Calculated properties

We ran PET-MAD-S 1.6 (machine-learned potential) on a (100)-oriented BaAgGaGe$_{2}$ surface [I$\bar{4}$m2, #119] (6.9 Å thick film) and found that its E$_{surf}$ is 0.74 J m⁻².
We ran vdW-DF2 on a (10$\bar{1}$0)-oriented Sc$_{3}$Ru$_{3}$Ge$_{2}$Si surface [P$\bar{6}$2m, #189] (6.0 Å thick film) (remark: doubtful: it includes the strain energy of another functional's geometry) and found that its E$_{surf}$ is 1.43 J m⁻².
We ran PBEsol on a (110)-oriented NaAuC$_{2}$ surface [P4/mmm, #123] (10.5 Å thick film) and found that its E$_{surf}$ is 0.18 J m⁻².
We ran MS-PBEl on the NdNi2P2(100) surface [I4/mmm, tetragonal] (3.9-Å-thick slab) and found that its E$_{surf}$ is 1.34 J m⁻².
When a (100)-oriented YHf$_{2}$Zr$_{3}$N$_{6}$ surface [C2/m, #12] (20.6 Å thick film) is calculated with r2SCAN+D3(BJ), the E$_{surf}$ is 2.05 J m⁻².
We ran r2SCAN on the (110) surface of RhAu2Zn3 [P4/mmm] (6.4 Å film) and found that its E$_{surf}$ is 1.21 J m⁻².
When a (0001)-oriented RhPd$_{3}$As$_{8}$ surface [R$\bar{3}$, #148] (10.4 Å thick film) is calculated with HSE06 (remark: doubtful: it includes the strain energy of another functional's geometry), the E$_{surf}$ is 1.26 J m⁻².
We ran r2SCAN on a (101)-oriented La$_{2}$Rh$_{2}$Pd surface [P4/mbm, #127] (3.4 Å thick film) and found that its E$_{surf}$ is 0.96 J m⁻².
We ran PET-OMAD-S (machine-learned potential) on a (10$\bar{1}$0)-oriented LuIrSn surface [P$\bar{6}$2m, #189] (12.9 Å thick film) and found that its E$_{surf}$ is 1.56 J m⁻².
When the (11-20) surface of SnGeSiO6 [P312] (4.8 Å film) is calculated with PBEsol, the E$_{surf}$ is 1.42 J m⁻².
When a (110)-oriented Sc$_{4}$Ni$_{5}$Zn surface [P4/mmm, #123] (8.8 Å thick film) is calculated with PET-OMat-S (machine-learned potential), the E$_{surf}$ is 1.17 J m⁻².
When a (110)-oriented MoMn$_{2}$Ga surface [Fm$\bar{3}$m, #225] (8.2 Å thick film) is calculated with PBEsol, the E$_{surf}$ is 2.37 J m⁻².